## amorphous Ni51Ta49
r2SCAN results
remark: a learned potential made the glass; not converged
Seebeck coefficient at 300 K: 1.1 μV K⁻¹

## amorphous Mo58N24Si12B6
r2SCAN results
remark: a learned potential made the glass; not converged
Seebeck coefficient at 300 K: -2.3 μV K⁻¹

## amorphous Cu72Nb28
r2SCAN results
remark: a learned potential made the glass; the alloy has partly unmixed; not converged
Seebeck coefficient at 300 K: 1.0 μV K⁻¹

## amorphous Mo50Si32Ta18
r2SCAN results
remark: a learned potential made the glass; not converged
Seebeck coefficient at 300 K: 0.8 μV K⁻¹

## amorphous Mg70Cu21Au9
r2SCAN results
remark: a learned potential made the glass; not converged
Seebeck coefficient at 300 K: -0.3 μV K⁻¹

## amorphous Mo51Si49
r2SCAN results
remark: a learned potential made the glass; not converged
Seebeck coefficient at 300 K: 3.1 μV K⁻¹

## amorphous W80Ni20
r2SCAN results
remark: a learned potential made the glass; some cells are partly ordered; not converged
Seebeck coefficient at 300 K: 1.4 μV K⁻¹

## amorphous W58Ni28Si14
r2SCAN results
remark: a learned potential made the glass; not converged
Seebeck coefficient at 300 K: 0.8 μV K⁻¹

## amorphous Cu56Ca32B12
r2SCAN results
remark: a learned potential made the glass; not converged
Seebeck coefficient at 300 K: -0.4 μV K⁻¹

## amorphous Zr78Ni22
r2SCAN results
remark: a learned potential made the glass; not converged
Seebeck coefficient at 300 K: 0.0 μV K⁻¹

## amorphous Zr73Al27
r2SCAN results
remark: a learned potential made the glass; not converged
Seebeck coefficient at 300 K: 0.9 μV K⁻¹

## amorphous Ta51Ti49
r2SCAN results
remark: a learned potential made the glass; some cells are partly ordered; not converged
Seebeck coefficient at 300 K: 4.0 μV K⁻¹